Computed values

With LDA, we obtain for ZrTiCoNiGe2 (Pm) a calculated energy gap of 0.00 eV.
Calculations on Sc4BiTeS2 (Pmmm, no. 47) with PET-OMat-S (machine-learned potential) (remark: doubtful: the cell and its end members may not have kept one structure) yield an excess enthalpy over a mechanical mixture of Pmmm Sc4BiS3 and Pmmm Sc4BiTe3 of 115.6 meV atom⁻¹.
With HSE06, we obtain for the (10-10) face of LaScNi2Ga2 (P-3m1, no. 164) (film thickness 7.4 Å) a calculated energy gap of 0.00 eV.
With PBEsol, we obtain for neutral vanadium on the antimony site in Ti6VSb2 (P-62m, no. 189) (27 atoms/cell) a D(E) averaged from about 0.4 eV below to about 0.4 eV above EF of 1.104 states/eV per atom.
With BEEF-vdW, we obtain for Sc6IrTeSe (P-62c, no. 190) a D(E) averaged from about 0.4 eV below to about 0.4 eV above EF of 1.063 states/eV per atom and an excess enthalpy over a mechanical mixture of P-62m Sc6IrTe2 and P-62m Sc6IrSe2 of 8.876 meV atom⁻¹.
With HSE06, we obtain for the (010) surface of MgBeSe2 (Cm) (5.8 Å film) a calculated Eg (direct) of 3.330 eV.
Calculations on an I_Se center (site 4 of 7) in ordered HfSe1.75Te0.25 (P3m1, no. 156) (on 1 of 21 sublattice sites) with r²SCAN+D3(BJ) yield a ΔE_sub of 0.60 eV.
Calculations on SrNiSi (P4/nmm) with r2SCAN yield a lattice constant a of 3.993 Å and a unit cell dimension c of 8.881 Å.